1. RePd₄Ag (Pmmm): GGA-PBEsol near-Fermi-level density of states (DOS, window half-width ≈ 0.2 eV) 0.681 states/eV per atom
2. Sr₂CuInO₃S (P4/nmm): M06-SX strong-absorption edge at α = 10 × 10⁴ cm⁻¹ 4.172 eV, reflectance at 589 nm 13.93 %, n at 589 nm 2.191, extinction coefficient κ (λ = 589 nm) 0.000, n at 193 nm 2.401, extinction coefficient κ (λ = 193 nm) 0.738
3. CaMnF6 (Fm-3m): OFR2 maximum local spin moment 2.664 Bohr magnetons
4. Co₂Ag₂CuIr (C2/m): optPBE-vdW net spin moment 0.68 μ_B/atom